Formula & System & Functional & Remark & ΔE$_{rxn}$ (separated reactants → separated products) [eV] \\
\hline
dangling bond on a Si atom bonded to three O atoms, near the interface of nitrided SiO$_2$ on Si$_{0.75}$Ge$_{0.25}$(110) strained to Si & 6.1 Å into the amorphous SiO2 from interface 1, total charge 0, reaction: Si• + HF → Si-F + H & RPBE & one path at one site in one model; not checked against measurements & -0.63 \\